According to r²SCAN+rVV10, the removal of one surface atom as CF(g) on initially bare diamond(100), with symmetric dimers (2×1), after adsorbing 15.8 HF per nm² (1.01 nm² cell) (remark: not checked against measurements; an upper bound; r2SCAN+rVV10's magnetism here may be an artefact) has a removal energy at the easiest site found, with any ligands taken from the surface of 9.09 eV.

At the rev-vdW-DF2//r²SCAN+rVV10 level, the removal of one surface atom as LaF3(g) on rearranged form of fluorinated hexagonal La2O3(0001), with F, after adsorbing 5.0 HF per nm² (1.20 nm² cell) (remark: not checked against measurements; a rebuilt layer, which a real surface needn't reach; an upper bound) shows a removal energy at the easiest site found, with any ligands taken from the surface of 4.55 eV.

At the HSE06//r²SCAN+rVV10 level, the removal of one surface atom as SiI(g) on initially bare 4H-SiC(11-20) slab + 3.7 I nm⁻² (1.07 nm² cell) (remark: not checked against measurements; an upper bound) shows a removal energy at the easiest site found, with any ligands taken from the surface of 8.23 eV.

At the rev-vdW-DF2//r²SCAN+rVV10 level, the removal of one surface atom as SiH4(g) on Si(111), each top Si atom capped by one H, after adsorption of 3.5 H nm⁻² (1.15 nm² cell) (remark: not checked against measurements; a rebuilt layer, which a real surface needn't reach; an upper bound) shows a removal energy at the easiest site found, with any ligands taken from the surface of 1.81 eV.

At the RPBE//r²SCAN+rVV10 level, the removal of one surface atom as TaF(g) on initially bare cubic TaN(100), after adsorbing 2.6 F per nm² (0.77 nm² cell) (remark: not checked against measurements; an upper bound; r2SCAN+rVV10's magnetism here may be an artefact; the starting surface has a lower form) shows a removal energy at the easiest site found, with any ligands taken from the surface of 6.93 eV.

According to RPBE//r²SCAN+rVV10, the removal of one surface atom as H2O(g) on previously adsorbate-free (110) face of rutile-structure GeO2 loaded with 3.7 HF per square nanometer (1.07 nm² cell) (remark: not checked against measurements; an upper bound; sensitive to the slab's thickness) has a removal energy at the easiest site found, with any ligands taken from the surface of 2.38 eV.

At the RPBE//r²SCAN+rVV10 level, the removal of one surface atom as H2O(g) on rearranged form of amorphous SiO2 with OH, after adsorbing 2.8 HF per nm² (1.45 nm² cell) (remark: not checked against measurements; a rebuilt layer, which a real surface needn't reach; an upper bound; one patch of a glass that a learned potential made) shows a removal energy at the easiest site found, with any ligands taken from the surface of 0.34 eV.

At the HSE06//r²SCAN+rVV10 level, the removal of one surface atom as SiCl4(g) on amorphous Si2N2O with 1.7 NH2, 3.4 OH and 3.4 NH per nm², after adsorbing 6.8 HCl per nm² (1.18 nm² cell) (remark: not checked against measurements; a rebuilt layer, which a real surface needn't reach; an upper bound; one patch of a glass that a learned potential made; the starting surface has a lower form) shows a removal energy at the easiest site found, with any ligands taken from the surface of 4.14 eV.

According to HSE06//r²SCAN+rVV10, the removal of one surface atom as SiCl4(g) on β-Si3N4(0001) surface bearing 6.0 NH2 and 6.0 NH per nm², with 5.3 HCl per nm² adsorbed (1.50 nm² cell) (remark: not checked against measurements; an upper bound) has a removal energy at the easiest site found, with any ligands taken from the surface of 6.06 eV.

At the rev-vdW-DF2//r²SCAN+rVV10 level, the removal of one surface atom as TaO2(g) on Ta(110) + 9.8 O/nm² (adsorbed on the bare surface) (0.92 nm² cell) (remark: not checked against measurements; an upper bound) shows a removal energy at the easiest site found, with any ligands taken from the surface of 7.82 eV.

According to RPBE//r²SCAN+rVV10, the removal of one surface atom as GeCl4(g) on initially bare Si0.5Ge0.5(100)-p(2×2) with buckled dimers after adsorption of 9.8 Cl per nm² (1.23 nm² cell) (remark: not checked against measurements; a rebuilt layer, which a real surface needn't reach; an upper bound; one random arrangement of the alloy) has a removal energy at the easiest site found, with any ligands taken from the surface of 1.29 eV.

According to RPBE//r²SCAN+rVV10, the removal of one surface atom as IrF3(g) on O-modified Ir(111) (0.25 ML O in fcc threefold hollows, 2×2) with 23.6 F per nm² adsorbed (1.02 nm² cell) (remark: not checked against measurements; a rebuilt layer, which a real surface needn't reach; an upper bound) has a removal energy at the easiest site found, with any ligands taken from the surface of 2.40 eV.

According to HSE06//r²SCAN+rVV10, the removal of one surface atom as H2O(g) on tetragonal SrTiO3(001) with TiO2 termination, initially bare, after uptake of 5.0 HBr/nm² (1.21 nm² cell) (remark: not checked against measurements; a rebuilt layer, which a real surface needn't reach; an upper bound) has a removal energy at the easiest site found, with any ligands taken from the surface of 1.10 eV.

According to rev-vdW-DF2//r²SCAN+rVV10, the removal of one surface atom as SiS(g) on rearranged bare C54-TiSi2(001) carrying 3.8 adsorbed S per nm² (1.57 nm² cell) (remark: not checked against measurements; a rebuilt layer, which a real surface needn't reach; an upper bound) has a removal energy at the easiest site found, with any ligands taken from the surface of 4.12 eV.

At the rev-vdW-DF2//r²SCAN+rVV10 level, the removal of one surface atom as GeBr(g) on Ge(100)-(2×1):H (one H on each dimer atom) with 3.1 H per nm² replaced by Br (1.28 nm² cell) (remark: not checked against measurements; an upper bound) shows a removal energy at the easiest site found, with any ligands taken from the surface of 4.39 eV.

According to r²SCAN+rVV10, the removal of one surface atom as WO2Cl2(g) on initially bare monoclinic WO3(001), after replacing 5.5 O per nm² by 2 Cl each (1.08 nm² cell) (remark: not checked against measurements; a rebuilt layer, which a real surface needn't reach; an upper bound) has a removal energy at the easiest site found, with any ligands taken from the surface of 2.99 eV.